First-principles data

Q: What does r²SCAN give for Ag$_{2}$InGaTe$_{4}$ (I$\bar{4}$)?
A: The ΔE for the lowest-energy site swap of two unlike atoms is 0.04 eV.

Task: estimate the r2SCAN+rVV10 result for AgHg$_{2}$AlTe$_{4}$ (I$\bar{4}$2m).
Answer: ΔE for the lowest-energy site swap of two unlike atoms 0.16 eV

Task: estimate the r²SCAN result for SrZn$_{2}$P$_{2}$ (P$\bar{3}$m1) (elements: metals).
Answer: ΔE for the lowest-energy site swap of two unlike atoms 3.91 eV

Task: estimate the r²SCAN result for CdAlSbTe (R3m).
Answer: ΔE for the lowest-energy site swap of two unlike atoms 0.32 eV

Task: estimate the r2SCAN+rVV10 result for MgSb$_{2}$Te$_{4}$ (R$\bar{3}$m).
Answer: ΔE for the lowest-energy site swap of two unlike atoms -0.04 eV

Q: What does r²SCAN give for LaPdCuSi2 (I-4m2)?
A: The ΔE for the lowest-energy site swap of two unlike atoms is -0.05 eV.

Q: What does r²SCAN give for TiNbGa (P63/mmc)?
A: The ΔE for the lowest-energy site swap of two unlike atoms is 0.39 eV.

Task: estimate the HSE06 result for cadmium tin phosphide chalcopyrite (elements: metals).
Answer: ΔE for the lowest-energy site swap of two unlike atoms 1.01 eV

Task: estimate the r²SCAN result for LiSc$_{2}$O (R$\bar{3}$m).
Answer: ΔE for the lowest-energy site swap of two unlike atoms 0.68 eV

Task: estimate the r²SCAN result for Pd5GeBi (P4/mmm).
Answer: ΔE for the lowest-energy site swap of two unlike atoms 1.40 eV

Q: What does r²SCAN give for TlAgTe (Pnma) (elements: metals) (remark: another defect is cheaper)?
A: The ΔE for the lowest-energy site swap of two unlike atoms is 1.15 eV.

Task: estimate the r²SCAN result for Ba$_{2}$Rh$_{3}$ (Cmce) (remark: another defect is cheaper).
Answer: ΔE for the lowest-energy site swap of two unlike atoms 3.09 eV

Task: estimate the r²SCAN result for In2TeSe4 (I4/m).
Answer: ΔE for the lowest-energy site swap of two unlike atoms 2.04 eV

Task: estimate the r²SCAN result for B19 MoIr.
Answer: ΔE for the lowest-energy site swap of two unlike atoms 1.27 eV

Q: What does r2SCAN+rVV10 give for Cd$_{2}$Sn$_{2}$SbP$_{3}$ (C2)?
A: The ΔE for the lowest-energy site swap of two unlike atoms is 0.80 eV.

Q: What does r²SCAN give for Ca$_{2}$TiO$_{4}$ (Fd$\bar{3}$m)?
A: The ΔE for the lowest-energy site swap of two unlike atoms is 1.70 eV.